Fe2CoPtB4 [Pm] by PBEsol => volume per atom 8.4 Å3/atom